Simulation summary

Ti4VSi2B in I4/mcm by r²SCAN -> cell volume per atom 13.7 Å3/atom
K2Cu2CdC6N6 in C2/m, monoclinic by r²SCAN -> cell volume per atom 18.5 Å3/atom
LuTl2Cl5 in P21/m, monoclinic by r2SCAN+rVV10 -> cell volume per atom 29.9 Å3/atom
ordered Ba0.5Sr0.5I2 in Imma, orthorhombic by r2SCAN+rVV10 -> cell volume per atom 52.0 Å3/atom